TlK$_3$Cs$_2$Cl$_6$ (C2/m) by DFT-HSE06 -> theoretical band gap 5.22 eV
Au8Zn5Ga (I-4) by DFT-r2SCAN -> plasma frequency 6.07 eV, rms Fermi velocity 9.20 ×10⁵ m/s, resistivity times mean free path 12.9 ×10⁻¹⁶ Ω m², lowest plasma frequency 5.99 eV, highest plasma frequency 6.12 eV, resistivity times mean free path along best axis 12.9 ×10⁻¹⁶ Ω m²
PdIrMg$_4$La$_2$ (Amm2) by DFT-r2SCAN (remark: metallic, and in good metals electrons carry most of the heat) -> bulk over shear modulus 2.35, longitudinal sound speed 3.98 km/s, transverse sound speed 2.07 km/s, mean sound speed 2.32 km/s, Debye temperature 242 K, minimum lattice thermal conductivity 0.55 W/(m K)
Bi$_2$La$_5$Sb$_2$ (Cmce) by r²SCAN+rVV10 -> formation energy -1.24 eV per atom
PaMn$_2$Pb$_3$O$_9$ (P-3m1) by DFT-HSE06 -> theoretical least direct gap 0.55 eV
Y$_4$SiSe$_3$ (Cmmm) by DFT-HSE06 -> theoretical band gap 0.00 eV
Cs4La6OsBr13 (P-1) by r²SCAN+rVV10 -> volume 38.5 Å³ per atom
AgMg$_2$BaSi (I4mm) by DFT-r2SCAN -> interband ε2 (3 eV) 11, interband ε2 (5 eV) 4.7
Ru$_5$Zr$_2$ScSi$_2$ (P4/mbm) by DFT-r2SCAN -> states at the Fermi level per eV per atom of its element (Sc 3d) 0.22, states at the Fermi level per eV per atom of its element (Zr 4d) 0.28, states at the Fermi level per eV per atom of its element (Ru 4d) 0.29, states at the Fermi level per eV per atom of its element (Si 3p) 0.13
In$_3$Se$_4$ (C2/m) by r²SCAN+rVV10 -> mean Bader charge (In) 1.12 e, mean Bader charge (Se) -0.84 e
Fe$_5$Cr (C2/m) by DFT-r2SCAN -> volume 11.8 Å³ per atom
Al$_5$Ag$_5$Ca$_2$ (Amm2) by DFT-r2SCAN -> electrons per atom (filled shells, Ag 4d) 9.8, band centre from the Fermi level (filled shells, Ag 4d) -5.61 eV, electrons per atom (filled shells, Al 3p) 2.7, band centre from the Fermi level (filled shells, Al 3p) -3.24 eV